RbK6Li5Ba5Zn6GeF36 in Cm, #8 | r²SCAN0 | net magnetic moment 0.00 μB/atom
NaReO4 in I41/a | r²SCAN | net magnetic moment 0.00 μB/atom
CaIn2P2 in P6_3/mmc, #194 | HSE06+D3 | net magnetic moment 0.00 μB/atom
Y3Ge7 in Cmmm | r²SCAN | net magnetic moment 0.00 μB/atom
GeW8Se7S8 in P3m1, #156 | r²SCAN+D4 (remark: the magnetic order is undecided) | net magnetic moment 0.00 μB/atom
RhPd2Al2Bi in P4/nmm, #129 | PBEsol | net magnetic moment 0.00 μB/atom
Ti2MnCu2Hg2 in I4/mmm, #139 | r²SCAN | net magnetic moment 0.00 μB/atom
CsHf4N5 in R-3m, #166 | r²SCAN+rVV10 | net magnetic moment 0.00 μB/atom
Ba3AlAs3 in Cmce | r²SCAN+rVV10 | net magnetic moment 0.00 μB/atom
Hf2Pd4Pt9 in P6_3/mcm, #193 | r²SCAN | net magnetic moment 0.00 μB/atom
Hf2TaC2Te in P6_3/mmc, #194 | r²SCAN | net magnetic moment 0.00 μB/atom
La2Zr2O5Se2 in I4/mmm, #139 | r²SCAN | net magnetic moment 0.00 μB/atom